{"formula": "Ni5AuZn6", "sg": "Pmmm", "case": "+3% biaxial strain in the (100) plane, other dimensions held", "xc": "LDA", "computed E_gap [eV]": 0.0}
{"formula": "wurtzite zinc oxide", "sg": "P6_3mc", "case": "uniaxial ε_[1-100] = +2%, ε_⊥ = 0", "xc": "r2SCAN+D3(BJ)-ATM", "computed minimum direct energy gap [eV]": 1.206, "lab value": "unstrained ZnO (adamantine, P63mc): band gap = 3.3 eV (300 K)"}